monoclinic HfO₂, complex of a vacant O site and S at the O position (Va_O–S_O), 3-fold Hf-coordinated O site (mean distance 2.08 Å) and 3-fold Hf-coordinated O site (mean distance 2.08 Å), total magnetic moment 1 μB for q = +3 and 0 μB for q = +2, metastable configuration for q = +3
functional: HISS + one-dimensional multiphonon theory with HSE06 coupling
remark: it has rearranged away from the named sites; one charge is never the lowest (negative U); the host also self-traps holes; other routes probably dominate; the repulsion is overstated; depends on where the coupling is taken; such values missed their lab check badly, and real capture can be far faster
direct multiphonon-emission cross section for valence-band hole capture at 300 K, q = +2: 1.5e-21 cm²

NiAl (space group Pm-3m), Cu-O pair (Cu on Ni's site and O off-centre on a vacant Ni site), CsCl type structure, 108-site supercell
functional: r²SCAN
remark: not checked against measurements; may include binding to the vacancy beside O; only an order of magnitude, with no vibrational entropy
log₁₀ Keq for the pairing reaction X + Y ⇌ XY at 100 °C (dilute limit, concentrations normalized per host atom): 1.5
log₁₀ Keq for the pairing reaction X + Y ⇌ XY at 400 °C (dilute limit, concentrations normalized per host atom): 1.5

gas-phase dissociative ionization e⁻ + W(CO)5(py) → W(CO)4(py)⁺ + CO + 2 e⁻, py: pyridine
functional: PBE0-D3(BJ)//ωB97X-D3(BJ)
remark: not checked against measurements
thermochemical threshold at 0 K: 8.97 eV

2H-MoS₂, complex of W at the Mo position and N at the S position (W_Mo–N_S), 2H polytype, at the measured lattice, charge 0, Cs symmetry, local vibrational mode: the highest of 3
functional: r²SCAN
vibrational frequency in the harmonic approximation: 611 cm-1
harmonic frequency ω with nitrogen-15 substituted for the defect's nitrogen-14 atom: 592 cm-1

ZrSi₂ (space group Cmcm, #63), C49 structure, axes c < a < b, in shear on (100) along [001], other stresses relaxed
functional: r²SCAN
remark: this method missed its lab check; in r2SCAN an instability sets in before the peak
theoretical strength in shear τth (first local maximum of the Cauchy stress): 18.2 GPa
theoretical strength as a fraction of the shear modulus (τth/μ): 0.146

wurtzite ZnO (space group P6₃mc, #186), Pt at the Zn position (Pt_Zn), off-site Pt, q = -1, total spin moment 1 μB
functional: GGA-PBEsol
smallest eigenvalue of the on-site force-constant matrix of Pt: 6.5 eV/Å²
middle eigenvalue of the on-site force-constant matrix of Pt: 8.4 eV/Å²
largest eigenvalue of the on-site force-constant matrix of Pt: 21.6 eV/Å²

Hf(HCl)(NH)Cl* on Hf/N-terminated HfN(100)
functional: rev-vdW-DF2
shortest Hf-N distance (adsorbate Hf, surface N): 2.09 Å
nearest-neighbour distance from adsorbate Hf to surface Hf: 3.05 Å
shortest Cl-Hf distance (adsorbate Cl, surface Hf): 2.70 Å
shortest N-Hf distance (adsorbate N, surface Hf): 2.12 Å
maximum Hf-Cl bond length within the adsorbate: 2.84 Å
d(Cl–H) in the adsorbate: 1.30 Å

α-cristobalite SiO₂ (101) slab, NH₂ coverage 4.9 nm⁻², etch step (*O)SiF3 + HCl(g) → *OH + SiClF3(g) (HCl breaking the last Si-O back bond; once the site has reacted with 2 HF), 1.63 nm² surface cell
functional: transition-state theory on RPBE//r2SCAN+rVV10
remark: r2SCAN+rVV10 missed its lab check on barriers; a higher saddle may lie on the way; a proton is already shared or passed in the adsorbed state; the surface is metastable, as it has a lower form
log₁₀ of the surface reaction rate constant k (s⁻¹) from the adsorbed state at 25 °C: -17.6
log₁₀ of the surface reaction rate constant k (s⁻¹) from the adsorbed state at 250 °C: -4.5
log₁₀ of the surface reaction rate constant k (s⁻¹) from the adsorbed state at 600 °C: 2.5